## CaFe$_3$O$_{13}$P$_3$ in #11, temp. 300 K
r2SCAN+U results
frequency below which phonons contribute 50% of κ$_L$ in 100 nm grains: 74 cm^-1
frequency below which phonons contribute 90% of κ$_L$ in 100 nm grains: 223 cm^-1

## orthorhombic Mo$_3$Gd$_2$O$_{12}$, temp. 300 K
r²SCAN results
lattice thermal conductivity along the a axis: 0.89 W/m·K
κ$_L$,b: 0.87 W/m·K
κ$_{lat}$ (c axis): 0.73 W/m·K